First-principles data

Within PBEsol, Zr substituting for Ta in TaMo6 (R-3) (1 in 5) is found to have a density of states within about 0.4 eV of the Fermi energy of 0.556 states/eV per atom. Within LDA, a neutral niobium antisite on the molybdenum site in Nb4MoCN4 (P3m1, No. 156) (40-site supercell) is found to have a density of states within about 0.4 eV of the Fermi energy of 0.214 states/eV per atom. Within r2SCAN, a cobalt-on-rhodium substitution in Zr3Rh2PdAl3 (P31m, No. 157) (on 1 of 6 sublattice sites) is found to have a density of states within about 0.4 eV of the Fermi energy of 0.466 states/eV per atom. Sr2CuSi2O7 (P-421m) was studied in r²SCAN+D4, where its net magnetization equals 0.08 μB per atom. VSn3S8 (R-3m, No. 166) was studied in r2SCAN, where its largest on-site spin moment equals 1.122 μ_B. Within r2SCAN, Si substituting for Zn (12-fold site) in Zr3Zn3N (Fd-3m) (1 in 12) is found to have an energy of substitution of -0.45 eV. Within r2SCAN, a cadmium-on-palladium substitution (12-fold site) in HfPd5Al (P4/mmm, No. 123) (on 1 of 20 sublattice sites) is found to have an energy of substitution of 1.00 eV. ordered Ta0.5Nb0.5W (P4/mmm, No. 123) was studied in r2SCAN, where its lattice parameter along the a axis equals 3.226 Å, its length of lattice vector c equals 6.453 Å, its mass density equals 15.86 g/cc, its avg. NN distance r_NN equals 2.793 Å and its minimum interatomic distance equals 2.793 Å. Within SCAN+rVV10, a bismuth-on-antimony substitution in Cu3SbTe4 (Pmn21, No. 31) (on 1 of 4 sublattice sites) is found to have a density of states within about 0.4 eV of the Fermi energy of 0.428 states/eV per atom. Within r²SCAN+D4, Ga4Al3P7 (I-4m2, No. 119) is found to have a formation enthalpy of -0.61 eV atom⁻¹. Within r2SCAN, Zr2N(001) (I41/amd, No. 141) (9.5 Å slab) is found to have an avg. NN distance r_NN of 2.246 Å, a slab thickness between the outermost nuclei of 7.410 Å and a minimum interatomic distance of 2.213 Å. Within HSEsol, a sheet of TiMoReS6 (Cm, No. 8) (1-layer) is found to have a calculated band gap E_g of 0.00 eV.